Task: estimate the r2SCAN meta-GGA result for Y2CoAl4Si2 (space group I4/mmm).
Answer: unscreened plasma energy of free electrons 3.13 eV, least unscreened plasma energy over polarisations 1.67 eV, lowest plasmon 15.94 eV, sunlight absorbed by an opaque piece 51 %, daylight through a 10 nm film 27 % and width of hyperbolic range 0.13 eV